Computed values

formula  symmetry  functional  volume [Å³/atom]
ordered Hf0.5Zr0.5N  P4/mmm, No. 123  MACE-MPA-0 (machine-learned potential)  12
PtIrAlAs  Pmn21, No. 31  GGA-PBE  16